Calculated properties

ωB97M-V with measured sublimation enthalpies gives the reaction Ir(cod)Cp(g) + 1/2 CH3OH(g) → Ir(s) + cod(g) + CpH(g) + 1/2 HCHO(g) (cod: 1,5-cyclooctadiene) (remark: this method missed its lab check) a reaction enthalpy ΔH at T = 298 K of 0.63 eV.